Simulation summary

MACE-MPA-0 (machine-learned potential) run on Tl2SeBr6 in I4/m, neutral point defect Vac_Se, 36-atom supercell, referenced to the pure elements finished: formation energy = 1.98 eV
PBEsol run on YAgS2 in P2/m finished: min. optical phonon freq. at Γ (imag. as negative) = 55.68 cm⁻¹
HSE06 run on In3Ga3AsSb5 in Cm, neutral point defect Ga_i, 36 atoms per supercell finished: density of electronic states g(E) within roughly 0.4 eV on either side of the Fermi level = 0.121 states/eV per atom
HSE06 run on Sn3Si13 in Pm, point defect Ga_Sn (site 2 of 3), substitution level 1/6 (remark: doubtful: it includes the strain energy of another functional's geometry) finished: substitution energy = -0.09 eV
vdW-DF-C09 run on Au4CuGa in Cmmm, (010) slab, film thickness 16.3 Å (remark: doubtful: it includes the strain energy of another functional's geometry) finished: surface energy per unit area = 1.35 J/m²
PBEsol run on VMoO5 (vanadyl molybdate) in Cm, point defect Se_O (next to 1 Mo), substitution level 1/20 finished: density of electronic states g(E) within roughly 0.4 eV on either side of the Fermi level = 0.336 states/eV per atom
PBEsol+DMFT run on WMo3 in Fm-3m, point defect Fe_Mo (next to 8 Mo), substitution level 1/24 finished: long-time d-shell moment in the paramagnet (maximum over sites) = 2.226 Bohr magnetons, maximum equal-time d-shell moment = 2.589 Bohr magnetons
OFR2 run on Mg2PtSn in P63/mmc (remark: doubtful: it includes the strain energy of another functional's geometry) finished: ΔE_f = -0.56 eV/atom
r2SCAN run on Na2Li2RuO4 in C2/m, point defect Pb_Li, substitution level 1/6 (remark: not the ground state) finished: calculated largest gap near E_F = 0.200 eV, calculated energy gap between occupied and unoccupied states = 0.135 eV
r2SCAN+SOC run on CaAg6Al6 in C2/m, neutral point defect Vac_Al (site 2 of 2), 26-atom supercell, referenced to the pure elements (remark: doubtful: it includes the strain energy of another functional's geometry) finished: formation energy = 0.59 eV
HSE06 run on CrPt6In in P4/mmm, neutral point defect Cr_Pt (next to 4 Cr and 8 Pt), 32 atoms per supercell finished: density of electronic states g(E) within roughly 0.4 eV on either side of the Fermi level = 0.476 states/eV per atom, DOS spin polarization near E_F = 36.77 %, net spin magnetisation per cell = 14.49 Bohr magnetons, largest local magnetic moment (spin contribution) = 3.187 Bohr magnetons
r2SCAN+rVV10 run on Co6SiGe2 in P-62m finished: density of electronic states g(E) within roughly 0.4 eV on either side of the Fermi level = 0.841 states/eV per atom, DOS spin polarization near E_F = -70.04 %, largest local magnetic moment (spin contribution) = 1.397 Bohr magnetons
r2SCAN+D3(BJ)-ATM run on Ga3AlAs2Sb2 in Cmm2, neutral Al-on-As antisite, 32-atom cell (remark: doubtful) finished: net spin magnetisation per cell = 0.296 Bohr magnetons, largest local magnetic moment (spin contribution) = 0.043 Bohr magnetons
r2SCAN run on Ba2MgAu4Zn3 in P-4m2, neutral point defect Vac_Au (site 3 of 3), 30 atoms per supercell finished: density of electronic states g(E) within roughly 0.4 eV on either side of the Fermi level = 0.483 states/eV per atom
rVV10 run on TlSnCl3 in R-3, neutral Tl-on-Sn antisite, 30-atom cell (remark: doubtful: the moment doesn't fit the electron count, so bands are partly filled on this k-mesh) finished: calculated largest gap near E_F = 1.849 eV, calculated energy gap between occupied and unoccupied states = 0.000 eV
r2SCAN run on TiNbV4 in F-43m, neutral V-on-Nb antisite, 24-atom cell finished: average nearest-neighbor outward relaxation at the defect site = -0.043 Å, max. displacement of host atoms = 0.057 Å
PBEsol run on BaPt2GeBi in P21/m, (010) slab, film thickness 4.7 Å finished: surface energy per unit area = 0.66 J/m²
GFN1-xTB (tight binding) run on NbW3S2Se6 in Imm2, neutral point defect Se_S, 24 atoms per supercell finished: density of electronic states g(E) within roughly 0.4 eV on either side of the Fermi level = 0.412 states/eV per atom
r2SCAN run on RuRhAl2 in Fm-3m finished: cell length a = 5.952 Å, density = 8.127 g cm⁻³, mean NN distance = 2.577 Å, shortest interatomic distance = 2.577 Å
PBEsol run on ilmenite-type zinc metasilicate, (11-20) slab, film thickness 9.5 Å finished: surface energy per unit area = 1.28 J/m²
PBEsol run on Co2Pt3Ni in P-3m1 (remark: without LO-TO splitting) finished: top zone-centre optical mode = 273 cm⁻¹
SOGGA run on VO2 (vanadium dioxide) in I4/m, (100) slab, film thickness 15.0 Å finished: calculated VBM–CBM gap = 0.00 eV [observed: bulk VO2 (monoclinic): band gap 0.7 eV (semiconducting phase below 68 C)]
r2SCAN run on Y2Pt3CuGa4 in P-4m2, neutral point defect Y_i, 30 atoms per supercell finished: density of electronic states g(E) within roughly 0.4 eV on either side of the Fermi level = 0.444 states/eV per atom
N12 run on TaNi3Al2 in P4/mmm finished: calculated VBM–CBM gap = 0.00 eV